Calculated properties

Task: estimate the HSE06 result for F substituting for O (next to 2 Cr and 1 Ta) in ZrTaCr2O8 [Cmmm] (1 in 16).
Answer: net spin magnetic moment per cell 11 μB and maximum local spin moment 2.803 μB

Task: estimate the rVV10 result for a 2D slab of TaSn$_{2}$SSe$_{5}$ [#8] (2L).
Answer: WF 5.46 eV

Q: What does optB88-vdW give for the (11$\bar{2}$0) surface plane of ScHfN [#156] (film 4.8 angstroms in thickness)?
A: The WF is 3.24 eV.

Q: What does PET-MAD-S 1.6 (machine-learned potential) give for Ga$_{6}$SbAs$_{5}$ [#157]?
A: The mean atomic volume is 23.8 Å3/atom.

Task: estimate the r²SCAN result for nickel substituting for cobalt (Ni$_{Co}$) (site 2 of 2) in RuCo$_{3}$Si$_{8}$ [#69] (substitution level 1/6).
Answer: DOS near E$_{F}$ (about ±0.4 eV) 0.368 states/eV per atom

Task: estimate the LDA result for the (110) surface of Ag2Cu7 [Immm] (4.2 Å film).
Answer: calculated band gap 0.00 eV

Task: estimate the r2SCAN+SOC result for Ti substituting for Hf (4-fold site) in Hf3NbCN2 [I4mm] (1 in 15) (remark: doubtful: it includes the strain energy of another functional's geometry).
Answer: ΔE$_{sub}$ -0.05 eV

Q: What does GGA-PBEsol give for a 2D slab of ordered PtS$_{0.5}$Se$_{1.5}$ (remark: doubtful)?
A: The CBM depth below vacuum is 4.57 eV.

Q: What does r²SCAN give for the (110) surface of Ir2Co [I4/mmm] (9.4 Å film)?
A: The DOS near E$_{F}$ (about ±0.2 eV) is 1.289 states/eV per atom, the spin polarization ratio near the Fermi energy is -3.44 % and the maximum local spin moment is 2.096 μB.

Task: estimate the GGA-PBEsol result for Rh$_{5}$Ge$_{2}$Si [#55].
Answer: DOS near E$_{F}$ (about ±0.4 eV) 0.520 states/eV per atom

Q: What does HSE06 give for silver substituting for copper (Ag$_{Cu}$) (site 2 of 2) in Cu$_{2}$ZnGeTe$_{4}$ [#82] (substitution level 1/10) (remark: doubtful)?
A: The calculated largest spacing between adjacent energy levels near the Fermi level is 0.836 eV and the calculated gap between the highest occupied and lowest unoccupied levels is 0.836 eV.

Task: estimate the r²SCAN result for the (110) surface plane of V$_{2}$MoCr [#225] (film 10.5 angstroms in thickness).
Answer: mean distance to the closest neighbouring atom 2.523 Å, separation of the film's two opposite outermost atomic planes 8.472 Å and minimum interatomic distance 2.489 Å

Q: What does GGA-PBEsol give for PdAuNiSn$_{2}$ [#156]?
A: The DOS near E$_{F}$ (about ±0.2 eV) is 0.409 states/eV per atom, the polycrystalline shear modulus in the Voigt-Reuss-Hill approximation is 23.54 GPa, the Young's modulus (Voigt–Reuss–Hill average) is 66.40 GPa, the elastic modulus C$_{11}$ is 157.7 GPa, the elastic modulus C$_{12}$ is 118.2 GPa and the elastic modulus C$_{13}$ is 89.34 GPa.

Q: What does GGA-PBEsol give for the (11-20) surface of ZrNbCGe [P-3m1] (6.5 Å film)?
A: The γ$_{surf}$ is 2.40 J/m^2.

Q: What does HSE06+D3(BJ) give for Se substituting for I (site 3 of 4) in I [C2] (1 in 24)?
A: The calculated gap between the highest occupied and lowest unoccupied levels is 0.915 eV, the net spin magnetic moment per cell is 1 μB and the maximum local spin moment is 0.418 μB.

Task: estimate the r2SCAN+rVV10 result for a 2D slab of Cr$_{3}$CoTe$_{8}$ [#12] (2L).
Answer: magnetization M 0.68 Bohr magnetons per atom

Task: estimate the SG4 result for CaPb$_{4}$S$_{5}$ [#71].
Answer: directional harmonic mean hole mass ⟨1/m$_{h}$*⟩⁻¹ 0.202 m₀

Q: What does HSE12s give for the (11$\bar{2}$0) surface plane of LaScSe$_{2}$ [#166] (film 15.9 angstroms in thickness)?
A: The DOS near E$_{F}$ (about ±0.2 eV) is 0.542 states/eV per atom.

Task: estimate the TASK result for HoNiGe$_{2}$ [#63].
Answer: DOS near E$_{F}$ (about ±0.2 eV) 1.002 states/eV per atom, spin polarization ratio near the Fermi energy -68.48 % and maximum local spin moment 3.581 μB

Task: estimate the HSE06 result for the (10$\bar{1}$0) surface plane of CaSn$_{2}$Te$_{3}$ [#164] (film 11.6 angstroms in thickness).
Answer: mean distance to the closest neighbouring atom 2.989 Å, separation of the film's two opposite outermost atomic planes 10.48 Å and minimum interatomic distance 2.832 Å

Task: estimate the r²SCAN result for Y6Rh5Ga [Immm].
Answer: formation enthalpy -0.83 eV/atom

Task: estimate the r2SCAN+D4 result for the (001) surface of Ag4Al3 [I4/mmm] (13.9 Å film).
Answer: WF 4.71 eV

Task: estimate the HSE06 result for antimony substituting for tellurium (Sb$_{Te}$) in a sheet of ZrTeHI (substitution level 1/9) (remark: doubtful).
Answer: VBM depth below vacuum 4.33 eV

Task: estimate the PET-OMat-S (machine-learned potential) result for neutral boron in an interstitial position (B$_{i}$) in TaWSi$_{4}$ [#12] (36-atom cell, μ$_{i}$ = μ$_{i}$(pure element)).
Answer: formation energy E$_{f}$ 0.92 eV